[RPBE] Cu2O5S2Sc2Sr3 (#139), neutral vacant Sr site (12-fold site), cell size N_atoms = 28 (remark: doubtful): total magnetization of the cell = 0.367 μ_B, highest spin moment of any atom = 0.039 μ_B